formula, space group, case, functional, energy above the competing phase assemblage at the GGA-PBEsol level [meV per atom]
rhombohedral SnIn₃O₆, No. 148, compare: mixture, PBEsol against the same mixture relaxed again, 72